Calculated properties

Within r²SCAN, ScMgPd2Al4 (#38) is found to have an unsigned quadrupole coupling constant (QCC) of Mg of 6.59 MHz and a max. NQR freq. (Mg) of 1.78 MHz.
Within r²SCAN, TaNiSi (#62) is found to have an unsigned quadrupole coupling constant (QCC) of Ni of 7.84 MHz, a max. NQR freq. (Ni) of 3.95 MHz, a V_zz at the Si nucleus of 1.99 ×10²¹ V/m² and an EFG asymmetry parameter η at the Si site of 0.03.
Ba2SrZn6 (#191) was studied in r²SCAN, where its unsigned quadrupole coupling constant (QCC) of Sr equals 17.3 MHz, its max. NQR freq. (Sr) equals 2.88 MHz, its V_zz at the Zn nucleus equals 7.19 ×10²¹ V/m², its EFG asymmetry parameter η at the Zn site equals 0.05, its unsigned quadrupole coupling constant (QCC) of Zn equals 21.2 MHz and its max. NQR freq. (Zn) equals 6.36 MHz.
Within r²SCAN, CeTcMnSi2 (#119) is found to have an unsigned quadrupole coupling constant (QCC) of Mn of 20.9 MHz, a max. NQR freq. (Mn) of 6.28 MHz, a V_zz at the Si nucleus of 2.34 ×10²¹ V/m² and an EFG asymmetry parameter η at the Si site of 0.73.
NiCoMnS3 (#11) was studied in r2SCAN+rVV10, where its unsigned quadrupole coupling constant (QCC) of Co equals 51.8 MHz, its max. NQR freq. (Co) equals 10.8 MHz, its V_zz at the Mn nucleus equals -1.36 ×10²¹ V/m², its EFG asymmetry parameter η at the Mn site equals 0.65, its unsigned quadrupole coupling constant (QCC) of Mn equals 10.9 MHz and its max. NQR freq. (Mn) equals 3.05 MHz.
BaLaAlO4 (#11) was studied in r²SCAN, where its unsigned quadrupole coupling constant (QCC) of La equals 61.7 MHz, its max. NQR freq. (La) equals 12.2 MHz, its V_zz at the Al nucleus equals -1.10 ×10²¹ V/m², its EFG asymmetry parameter η at the Al site equals 0.46, its unsigned quadrupole coupling constant (QCC) of Al equals 3.89 MHz and its max. NQR freq. (Al) equals 1.13 MHz.
BaCuCrSe3 (P21/m) was studied in r²SCAN, where its unsigned quadrupole coupling constant (QCC) of Cu equals 4.97 MHz, its max. NQR freq. (Cu) equals 2.77 MHz, its V_zz at the Cr nucleus equals -2.01 ×10²¹ V/m², its EFG asymmetry parameter η at the Cr site equals 0.52, its unsigned quadrupole coupling constant (QCC) of Cr equals 7.31 MHz and its max. NQR freq. (Cr) equals 3.81 MHz.
K2HgPt(CN)6·2H2O (#14) was studied in r2SCAN+rVV10, where its unsigned quadrupole coupling constant (QCC) of O equals 8.99 MHz and its max. NQR freq. (O) equals 2.45 MHz.
La2Au6Al3 (#167) was studied in r²SCAN, where its unsigned quadrupole coupling constant (QCC) of Al equals 4.16 MHz and its max. NQR freq. (Al) equals 1.20 MHz.
RbLiCuBr4 (#2) was studied in r2SCAN+U+rVV10, where its unsigned quadrupole coupling constant (QCC) of Li equals 0.078 MHz, its max. NQR freq. (Li) equals 0.042 MHz, its V_zz at the Cu nucleus equals -12.4 ×10²¹ V/m², its EFG asymmetry parameter η at the Cu site equals 0.06, its unsigned quadrupole coupling constant (QCC) of Cu equals 65.9 MHz and its max. NQR freq. (Cu) equals 33.0 MHz.
Within r2SCAN+rVV10, Ba2NiSb2 (Ibam) is found to have an unsigned quadrupole coupling constant (QCC) of Ni of 8.57 MHz, a max. NQR freq. (Ni) of 4.83 MHz, a V_zz at the Sb nucleus of -7.58 ×10²¹ V/m², an EFG asymmetry parameter η at the Sb site of 0.09, an unsigned quadrupole coupling constant (QCC) of Sb of 99.6 MHz and a max. NQR freq. (Sb) of 29.8 MHz.
CsLiHgF4 (#11) was studied in r²SCAN, where its unsigned quadrupole coupling constant (QCC) of Li equals 0.066 MHz and its max. NQR freq. (Li) equals 0.033 MHz.
Within r2SCAN+U, RaFeRuO6 (#149) is found to have an unsigned quadrupole coupling constant (QCC) of Ru of 44.4 MHz, a max. NQR freq. (Ru) of 13.3 MHz, a V_zz at the O nucleus of -6.46 ×10²¹ V/m², an EFG asymmetry parameter η at the O site of 0.88, an unsigned quadrupole coupling constant (QCC) of O of 4.00 MHz and a max. NQR freq. (O) of 1.08 MHz.
Within r²SCAN, Sr2BiRhO6 (#12) is found to have an unsigned quadrupole coupling constant (QCC) of Bi of 11.0 MHz, a max. NQR freq. (Bi) of 1.74 MHz, a V_zz at the Rh nucleus of 5.61 ×10²¹ V/m² and an EFG asymmetry parameter η at the Rh site of 0.90.
benitoite-type KCaP3O9 was studied in r²SCAN, where its unsigned quadrupole coupling constant (QCC) of Ca equals 0.371 MHz, its max. NQR freq. (Ca) equals 0.079 MHz, its V_zz at the P nucleus equals -7.72 ×10²¹ V/m² and its EFG asymmetry parameter η at the P site equals 0.88.
ZrTi2AuN (#123) was studied in r²SCAN, where its unsigned quadrupole coupling constant (QCC) of Ti equals 46.6 MHz, its max. NQR freq. (Ti) equals 9.97 MHz, its V_zz at the N nucleus equals 0.45 ×10²¹ V/m², its EFG asymmetry parameter η at the N site equals 0.00, its unsigned quadrupole coupling constant (QCC) of N equals 0.221 MHz and its max. NQR freq. (N) equals 0.166 MHz.
ScZr2Al (#123) was studied in r²SCAN, where its unsigned quadrupole coupling constant (QCC) of Zr equals 14.5 MHz, its max. NQR freq. (Zr) equals 3.94 MHz, its V_zz at the Al nucleus equals -0.34 ×10²¹ V/m², its EFG asymmetry parameter η at the Al site equals 0.00, its unsigned quadrupole coupling constant (QCC) of Al equals 1.20 MHz and its max. NQR freq. (Al) equals 0.359 MHz.
ScGaCr2O6 (#146) was studied in r2SCAN+U, where its unsigned quadrupole coupling constant (QCC) of Ga equals 12.2 MHz and its max. NQR freq. (Ga) equals 6.08 MHz.
Within r²SCAN, ordered BiGa0.5Al0.5O3 (#14) is found to have an unsigned quadrupole coupling constant (QCC) of Ga of 0.846 MHz, a max. NQR freq. (Ga) of 0.472 MHz, a V_zz at the Al nucleus of 0.062 ×10²¹ V/m², an EFG asymmetry parameter η at the Al site of 0.85, an unsigned quadrupole coupling constant (QCC) of Al of 0.219 MHz and a max. NQR freq. (Al) of 0.059 MHz.
TiTaB4 (#191) was studied in r²SCAN, where its unsigned quadrupole coupling constant (QCC) of Ta equals 642 MHz, its max. NQR freq. (Ta) equals 138 MHz, its V_zz at the B nucleus equals 0.14 ×10²¹ V/m², its EFG asymmetry parameter η at the B site equals 0.00, its unsigned quadrupole coupling constant (QCC) of B equals 0.138 MHz and its max. NQR freq. (B) equals 0.069 MHz.
VOF3 (P21/c) was studied in r2SCAN+rVV10, where its unsigned quadrupole coupling constant (QCC) of O equals 1.50 MHz and its max. NQR freq. (O) equals 0.437 MHz.
Sr2Ni4Ga3Ge (#115) was studied in r²SCAN, where its unsigned quadrupole coupling constant (QCC) of Ge equals 29.3 MHz and its max. NQR freq. (Ge) equals 4.89 MHz.
SrLaAu4 (#71) was studied in r²SCAN, where its unsigned quadrupole coupling constant (QCC) of La equals 27.6 MHz and its max. NQR freq. (La) equals 5.89 MHz.
Within r²SCAN, Sr2NiRh3 (#166) is found to have an unsigned quadrupole coupling constant (QCC) of Ni of 6.11 MHz, a max. NQR freq. (Ni) of 3.06 MHz, a V_zz at the Rh nucleus of -4.08 ×10²¹ V/m² and an EFG asymmetry parameter η at the Rh site of 0.43.